Simulation summary

compound	system	functional	remark	calculated E$_{g}$ (counting any defect levels) [eV]
HfO$_{2}$:Y,H (antipolar Pbca, Y = 6.25% of cations, H = 3.12% of anions)	fully relaxed, single Hf$_{30}$Y$_{2}$O$_{62}$H$_{2}$ SQS	r2SCAN meta-GGA	not checked against measurements	4.77